DFT results

compound	symmetry	functional	density [g/cm³]	energy above competing phases [meV/atom]	cohesive energy [eV/atom]	states at Fermi level [per eV per atom]
Rh2SrAs2	I4/mmm	r2SCAN meta-GGA	7.39	-17	4.57	0.63